Computed values

Q: What does DFT-r2SCAN give for the Ni-Ru-Pt compound NiRuPt2 in No. 47?
A: The formation energy from the elements is -0.01 eV atom⁻¹.

Q: What does DFT-r2SCAN give for VNi2Ir in I-4m2?
A: The formation energy from the elements is -0.33 eV atom⁻¹.

Q: What does r²SCAN+rVV10 give for the magnesium mercury selenide MgHgSe2 in No. 156?
A: The formation energy from the elements is -0.78 eV atom⁻¹.

Q: What does DFT-r2SCAN give for LiAg3Ru2O6 in C2/m?
A: The formation energy from the elements is -0.96 eV atom⁻¹.

Task: estimate the DFT-r2SCAN result for the Mg-Rh-Ga compound Mg2Rh3Ga5 in No. 15.
Answer: formation energy from the elements -0.52 eV atom⁻¹

Q: What does r²SCAN+rVV10 give for C16H22ORu in No. 2?
A: The formation energy from the elements is -0.10 eV atom⁻¹.

Task: estimate the r²SCAN+rVV10 result for C10H10N4O6 in No. 43.
Answer: formation energy from the elements -0.19 eV atom⁻¹

Q: What does r²SCAN+rVV10 give for TlPO2F2 in Cmcm?
A: The formation energy from the elements is -2.30 eV atom⁻¹.

Task: estimate the DFT-r2SCAN result for the Ti-Pd-Al compound Ti4PdAl5 in No. 123.
Answer: formation energy from the elements -0.54 eV atom⁻¹

Q: What does r²SCAN+rVV10 give for the thallium ruthenium chloride Tl2RuCl6 in No. 139?
A: The formation energy from the elements is -1.07 eV atom⁻¹.

Q: What does DFT-r2SCAN give for Nb8V in I4/mmm?
A: The formation energy from the elements is 0.01 eV atom⁻¹.

Q: What does DFT-r2SCAN give for the Rh-Al compound RhAl3 in No. 194?
A: The formation energy from the elements is -0.69 eV atom⁻¹.

Task: estimate the DFT-r2SCAN result for Sn5(PO4)6 in R-3.
Answer: formation energy from the elements -2.17 eV atom⁻¹

Q: What does r²SCAN+rVV10 give for BaZnSb2 in P4/nmm?
A: The formation energy from the elements is -0.75 eV atom⁻¹.

Task: estimate the DFT-r2SCAN result for the hafnium zirconium nickel arsenide Hf2ZrNi4As4 in No. 6.
Answer: formation energy from the elements -0.81 eV atom⁻¹

Task: estimate the DFT-r2SCAN result for Ca8Ir2Pd in Cm.
Answer: formation energy from the elements -0.32 eV atom⁻¹

Q: What does DFT-r2SCAN give for the Ta-Nb-Mo compound Ta4NbMo5 in No. 123?
A: The formation energy from the elements is -0.18 eV atom⁻¹.

Task: estimate the r²SCAN+rVV10 result for the rubidium lithium americium bromide Rb2LiAmBr6 in No. 225.
Answer: formation energy from the elements -1.89 eV atom⁻¹

Q: What does r²SCAN+rVV10 give for SrCaNI in No. 160?
A: The formation energy from the elements is -1.37 eV atom⁻¹.

Task: estimate the DFT-r2SCAN result for the Ba-Pt-Ag compound Ba6Pt3Ag in No. 11.
Answer: formation energy from the elements -0.64 eV atom⁻¹

Task: estimate the DFT-r2SCAN result for NiPt9In2 in P4/mmm.
Answer: formation energy from the elements -0.30 eV atom⁻¹

Q: What does r²SCAN+rVV10 give for the lithium radium aluminum sulfide LiRa2AlS4 in No. 11?
A: The formation energy from the elements is -1.94 eV atom⁻¹.

Task: estimate the DFT-r2SCAN result for Sr3Au4Ga2 in C2/m.
Answer: formation energy from the elements -0.74 eV atom⁻¹

Q: What does DFT-r2SCAN give for the Sc-Pt-Au compound Sc8PtAu2 in No. 12?
A: The formation energy from the elements is -0.65 eV atom⁻¹.

Q: What does DFT-r2SCAN give for the Ca-Mg-Ga compound Ca2Mg3Ga2 in No. 12?
A: The formation energy from the elements is -0.30 eV atom⁻¹.

Task: estimate the DFT-r2SCAN result for the Sr-Ag-Sn compound Sr3Ag3Sn8 in No. 12.
Answer: formation energy from the elements -0.33 eV atom⁻¹

Q: What does DFT-r2SCAN give for Sn4As3P in No. 123?
A: The formation energy from the elements is -0.03 eV atom⁻¹.

Q: What does DFT-r2SCAN give for gamma-Ga in No. 63?
A: The formation energy from the elements is 0.08 eV atom⁻¹.

Task: estimate the DFT-r2SCAN result for TlMnIn4S8 in R3m.
Answer: formation energy from the elements -0.71 eV atom⁻¹

Task: estimate the r²SCAN+rVV10 result for RbScP2S7 in C2.
Answer: formation energy from the elements -0.99 eV atom⁻¹

Q: What does DFT-r2SCAN give for TiIrPtZn in F-43m?
A: The formation energy from the elements is -0.75 eV atom⁻¹.

Q: What does DFT-r2SCAN give for the Zr-Sn compound Zr5Sn in No. 189?
A: The formation energy from the elements is -0.20 eV atom⁻¹.